Computed values

According to PBE0-D3(BJ), the gas-phase reaction TiCl(OH)3 → Ti(OH)3 + Cl has a bond dissociation enthalpy at 298 K of 407.0 kJ/mol and a reaction entropy at 298 K and 1 bar of 136 J/(mol K).
According to B2GP-PLYP-D3(BJ)//ωB97X-D3(BJ), ion-pair production in the gas phase (e + SiH3F → SiH3⁺ + F⁻ + e) (remark: not checked against measurements) has a thermochemical threshold energy at 0 K of 11.06 eV.
At the LAK on r2SCAN geometries level, a Ga atom (bonded to 5 O at 1.86 to 2.03 Å) in amorphous In-Ga-Zn-O (In:Ga:Zn = 3:1:1) (defect-free, melt-quenched sample 1) (remark: such values missed their lab check; a learned potential made the glass) shows a quadrupole coupling C_Q of ⁷¹Ga of -13.9 MHz.
At the r2SCAN+rVV10 level, HF on AlN(0001) carrying F at a 3:4 ratio to the top Al atoms (associative (non-dissociative) adsorption at 1.00 nm⁻²) (remark: partly dissociated, with a bond stretched by over 18%; the slab has an unscreened polarization field; a bond of the surface opens) shows a deformation energy of the surface of 0.77 eV, a deformation energy of the adsorbate of 1.02 eV, an interaction energy of the deformed adsorbate and surface of -3.49 eV, a nonlocal dispersion term of the adsorption energy of -0.08 eV, a zero-point energy change on adsorption of 0.04 eV and a highest harmonic wavenumber of the adsorbate of 1395 cm-1.
According to PBEsol on HSE06 geometries, Pt at a substitutional site in c-elemental silicon (charge -1, spin 1/2, about C1 symmetry, nucleus: Si with 1 Pt at 2.31 Å and 3 Si at 2.31 to 2.41 Å, 2.31 Å from the atom with the most spin) (remark: not the lowest state that a search found; the ground state is unsure) has a net spin on the atom (in its Voronoi cell) of 0.016 electrons.
According to PBEsol on r2SCAN+rVV10 geometries, perovskite CaZrO3 ((001) film at 0% biaxial strain, space group Pnma, pseudocubic axes a ≤ b) (remark: this method missed its lab check) has an optical permittivity along a of 4.71, an optical permittivity along b of 4.63 and an optical permittivity along c of 4.71.
At the LAK on r2SCAN geometries level, an O atom (bonded to 2 In and 1 Ga; 2.98 Å from the defect) at an O vacancy holding one H (charge +1; as H on metal; the missing O was bonded to 2 Ga and 1 Zn; nearest metals Ga at 1.8 Å, Ga at 2.1 Å, Zn at 2.7 Å, In at 3.6 Å and In at 3.9 Å) in amorphous InGaZnO4 of low density (5.24 g/cm³) (remark: such values missed their lab check; a learned potential made the glass) shows a quadrupole coupling C_Q of ¹⁷O of 3.94 MHz.
According to rev-vdW-DF2//r2SCAN+rVV10, the reaction [C5HF6O2]* + HfCp(NMe2)3 → NMe2* + [C5HF6O2]Hf(C5H5)(NMe2)2 (HfCp(NMe2)3 = (cyclopentadienyl)tris(dimethylamido)hafnium) at a full inhibitor layer of hexafluoroacetylacetone (enol) (bound by Hhfac + NH2* → C5HO2F6* + NH3; 1.7 per nm²), less one molecule per cell, on amorphous Si3N4 with 4.3 NH2 and 4.3 NH per nm² (1.16 nm² cell) (remark: not checked against measurements; its edge-sharing tetrahedra may be unusually reactive; one patch of a glass that a learned potential made; other bonds change too; the slab has a lower form) has a reaction energy (from the separated reactants to the adsorbed products) of -1.46 eV and a reaction energy (from the separated reactants to the separated products) of -0.70 eV.
At the r2SCAN + T-matrix and Boltzmann transport level, a substitutional Au impurity at the C site in 4H-carborundum [P6_3mc] (4H structure at 300 K, h site of the C sublattice, defect charge +3, 1 × 10^20 defects per cm³, scattering by free carriers omitted, single-mode RTA) (remark: this method missed its lab check on dopants that give free carriers; the defect's scattering is probably a little low) shows a phonon frequency (below which 50% of the heat is carried) of 5.5 THz and a phonon mean free path (below which 50% of the heat is carried) of 150 nm.
At the hybrid DFT (HSE06) level, a Si vacancy near the interface of SiO2 on Si(001) (model 3) (0.6 Å into the Si from interface 2, at a site bonded to 2 O + 2 Si) (remark: one site in one model; a metastable level; includes a wider rearrangement of the stack; not converged with the cell's size; this method missed its lab check) shows a vertical level above valence band of Si (charge -1 to -2) of 1.28 eV, a relaxation energy after the vertical transition (charge -1 to -2) of 0.23 eV and a mass-weighted displacement ΔQ between the charge states (-1/-2) of 2.6 amu^½ Å.
At the scalar-relativistic Hartree-Fock level, an isolated pair of neutral La and Hf atoms (lowest electronic state found, relative to the separate atoms) (remark: not checked against measurements) shows an interaction energy (0.9 Å apart) of 489.2 eV and an interaction energy (1 Å apart) of 313.6 eV.
According to DFT (r2SCAN), a Zn atom (neighbours O at 1.89, 1.99 and 2.11 Å; H at 1.66 Å; nearest metal Ga at 2.74 Å; 1.66 Å from the defect) at interstitial H (charge -1; as H on metal; nearest metals Zn at 1.7 Å, In at 2.1 Å, Ga at 2.2 Å, In at 3.2 Å and In at 3.7 Å) in amorphous In-Ga-Zn oxide (In:Ga:Zn = 4:1:1) (remark: such values missed their lab check; a learned potential made the glass; usually not the lowest form at this charge; includes a lasting rearrangement of the glass) has a quadrupole coupling C_Q of ⁶⁷Zn of 31.5 MHz and a field-gradient asymmetry η of 0.79.